First-principles data

crystal; case; functional; remark; result
aqueous [Ga(H2O)6]³⁺; octahedral, singlet; B3LYP-D4/C-PCM with no outer waters; -; highest harmonic vibrational frequency 3785 cm^-1
H interstitial in amorphous In-Zn-O (In:Zn = 1:3); 153-atom cell, configuration 3; HISS; "a learned potential made the glass; the activation energy is too high, to judge by measurements"; Em (long-range, from the deepest site), q = +1 1.54 eV
bare copper(111); full inhibitor layer of pyrrole (bound by pyrrole → C4H4N* + ½ H2), 1.48 nm² surface unit cell, packing density 4.0 molecules/nm²; RPBE//r2SCAN+rVV10; "r2SCAN+rVV10 missed its lab check on layers' densities and losses; the full layer is unfavourable at 200 °C and 100 Pa"; "mean energy of reaction per molecule 1.13 eV; ΔE_rxn for re-adsorbing the most weakly bound molecule 1.40 eV"
a Si dangling bond (backed by three Si) near the interface of SiO2 on Si0.75Ge0.25(001) strained to Si; 0.8 Å into the Si0.75Ge0.25 from interface 2, total charge 0, reaction: Si• + HF → Si-F + H; HISS + transition-state theory with a kT/h prefactor; "one path at one site in one model; the released atom ends up bonded, not free; the products have a lower arrangement; not checked against measurements"; "log10(k_reverse [s⁻¹]) at 125 °C, incl. ZPE -6.1; log10(k_reverse [s⁻¹]) at 400 °C, incl. ZPE 1.9"